Simulation summary

Compound; Symmetry; System; Method; Remark; Result
TaPt; Pmma; -1% axial strain in the [001] direction; hybrid DFT (HSE06); -; softest optical mode frequency at q = 0 (negative if unstable) 49.92 cm-1
BeZnGe2As4; I-4; -; DFT (PBEsol); -; softest optical mode frequency at q = 0 (negative if unstable) 80.92 cm-1
MgAl2Se4; I-42m; -; DFT (r2SCAN); -; "softest optical mode frequency at q = 0 (negative if unstable) 93.89 cm-1; mean electronic dielectric constant ε_∞ 4.946; direction-averaged n(0) 2.224; n_e − n_o -0.076"
Mg2Cd3SeTe4; R3m; +2.4% (10-10) biaxial strain; PET-MAD-S 1.6 (machine-learned potential); -; softest optical mode frequency at q = 0 (negative if unstable) 22.74 cm-1
Ag2InBS4; I-4; +1% (001) biaxial strain; DFT (PBEsol); -; softest optical mode frequency at q = 0 (negative if unstable) 27.07 cm-1
TiP2O6F2; P-3m1; +1.5% biaxial strain in the (0001) plane, other dimensions held; SevenNet-l3i5+D3(BJ) (machine-learned potential); -; softest optical mode frequency at q = 0 (negative if unstable) 47.70 cm-1
Hf2TiN2; R-3m; [0001], [1-100] shear strain component = +2.25%; PET-OMAD-S (machine-learned potential); -; softest optical mode frequency at q = 0 (negative if unstable) 91.71 cm-1
LaCoAl5; P4/mmm; at 3 GPa; MACE-MPA-0 (machine-learned potential); -; softest optical mode frequency at q = 0 (negative if unstable) 121.9 cm-1
In3AlP2Sb2; Cm; -; DFT (PBEsol); -; softest optical mode frequency at q = 0 (negative if unstable) 32.44 cm-1
NiAuCu2; R3m; -; EAM (force field); -; softest optical mode frequency at q = 0 (negative if unstable) 51.79 cm-1
HfRhPtIn; I-4m2; -; PET-OMat-S (machine-learned potential); -; softest optical mode frequency at q = 0 (negative if unstable) 97.75 cm-1
CdMg4S4Se; R3m; -; PET-MAD-S 1.6 (machine-learned potential); -; softest optical mode frequency at q = 0 (negative if unstable) 34.67 cm-1
Cs2TiF4Cl2; C2/m; +1.6% (001) biaxial strain, out-of-plane dimension fixed; DFT (PBEsol); -; "softest optical mode frequency at q = 0 (negative if unstable) 42.53 cm-1; mean electronic dielectric constant ε_∞ 2.345; direction-averaged n(0) 1.531"
SrLiZn; P4/nmm; constrained to the SrMgZn lattice; hybrid DFT (HSE06); -; softest optical mode frequency at q = 0 (negative if unstable) 61.02 cm-1
SnGe6C; P3m1; +1.5% axial strain in the [0001] direction; MACE-MPA-0 (machine-learned potential); -; softest optical mode frequency at q = 0 (negative if unstable) 37.95 cm-1
Ti3WCu2; P4/mmm; -; PET-MAD-S 1.6 (machine-learned potential); -; softest optical mode frequency at q = 0 (negative if unstable) 92.17 cm-1
KSnH; Ama2; -2% biaxial strain in the (001) plane; hybrid DFT (HSE06); -; softest optical mode frequency at q = 0 (negative if unstable) -39.68 cm-1
AuAsS; Cm; -; optB88-vdW; -; softest optical mode frequency at q = 0 (negative if unstable) 66.98 cm-1
H; Pa-3; 3 GPa; PBEsol+D3; -; softest optical mode frequency at q = 0 (negative if unstable) 130.2 cm-1
Ba2SrPbPt2O6; Cm; -1.6% biaxial strain in the (010) plane; DFT (PBEsol); -; softest optical mode frequency at q = 0 (negative if unstable) 35.62 cm-1
Mn3Pb; Fm-3m; -; HISS; not the ground state; softest optical mode frequency at q = 0 (negative if unstable) 84.77 cm-1
HfSnGe2O8; C2/m; -; DFT (r2SCAN); -; "softest optical mode frequency at q = 0 (negative if unstable) 93.10 cm-1; Tr(κ_L)/3 at room temperature with zero isotopic mass variance 18.12 W/m·K"
V4InSnC2; P-6m2; -; DFT (r2SCAN); -; softest optical mode frequency at q = 0 (negative if unstable) 72.04 cm-1
Sc4PdNi2Cu; R-3m; -0.5% (10-10) biaxial strain; DFT (PBEsol); -; softest optical mode frequency at q = 0 (negative if unstable) 72.61 cm-1
BaSrZnMoO6; F-43m; -; hybrid DFT (HSE06); -; softest optical mode frequency at q = 0 (negative if unstable) -70.64 cm-1
V4GaSn; P4/mmm; constrained to the V4GaGe lattice; hybrid DFT (HSE06); -; softest optical mode frequency at q = 0 (negative if unstable) 132.8 cm-1
Ga2Al3P4As; Imm2; +1.2% (010) biaxial strain; DFT (PBEsol); -; "softest optical mode frequency at q = 0 (negative if unstable) 74.52 cm-1; mean electronic dielectric constant ε_∞ 9.533; direction-averaged n(0) 3.087"
Lu2Zr2Se7; Fd-3m; -; DFT (PBEsol); -; softest optical mode frequency at q = 0 (negative if unstable) -87.75 cm-1
BaPbI; R-3m; [11-20] axis strained by +3%, remaining dimensions unchanged; r2SCAN+D3(BJ); -; softest optical mode frequency at q = 0 (negative if unstable) 33.78 cm-1
MgNiCu; Imma; -; DFT (PBEsol); -; "softest optical mode frequency at q = 0 (negative if unstable) 103.7 cm-1; electron-phonon coupling strength λ 0.176; electron mean free path λ (300 K) 13.61 nm"
TiTaB2; Amm2; -; DFT (PBEsol); -; "softest optical mode frequency at q = 0 (negative if unstable) 256.0 cm-1; electron-phonon coupling strength λ 0.283; electron mean free path λ (300 K) 9.955 nm"
CdHfZn; I4mm; -; PET-OMat-S (machine-learned potential); -; softest optical mode frequency at q = 0 (negative if unstable) 87.71 cm-1